Computed values

r2SCAN meta-GGA predicts that W substituting for Ru at the Σ3 (112)[1-10] symmetric tilt grain boundary in CsCl-type RuAl (solute concentration per unit boundary area: 4.59 nm⁻²) (remark: the solute changed the boundary's structure) has a shortest W-Ru distance of 2.41 Å, a shortest W-Al distance of 2.59 Å, a Bader charge of the W solute of -0.44 e and an expansion normal to the boundary, relative to the clean one of 0.10 Å.
r2SCAN meta-GGA gives W at the symmetric tilt GB in hcp Ru with boundary plane (11-21) and tilt axis [1-100] (substitutional solute on the Ru site, 4.77 atoms nm⁻²) a shortest W-Ru distance of 2.53 Å, a Bader charge of the W solute of 0.90 e and an expansion normal to the boundary, relative to the clean one of 0.04 Å.